DFT results

TiAs₂O₆H₂ (space group P-3) was studied in rVV10, where its C13 equals 23.61 GPa, its C33 equals 43.75 GPa, its C44 equals 32.09 GPa and its Poisson's ratio (Voigt–Reuss–Hill average) equals 0.167.